Formula	Symmetry	Functional	Volume [Å³/atom]
FeCoPt	I4mm	DFT (PBEsol)	12.4